DFT results

## Ta migration along the hcp Ru (20-21)[1-210] symmetric tilt GB
r²SCAN results
remark: this method missed its lab check
segregation energy relative to the most stable site in bulk Ru (negative = favourable): -0.53 eV